Simulation summary

Q: What does HSE06 give for strontium mononitride [#12] (remark: doubtful: it includes the strain energy of another functional's geometry)?
A: The formation energy from the elements is -0.42 eV per atom.

Q: What does HISS+SOC give for an O dopant on a N site (site 2 of 3) in Ti<sub>2</sub>W<sub>3</sub>N<sub>5</sub> [#187] (1 in every 20 substituted)?
A: The mean density of states in a window of roughly ±0.4 eV centred on E<sub>F</sub> is 0.225 states/eV per atom.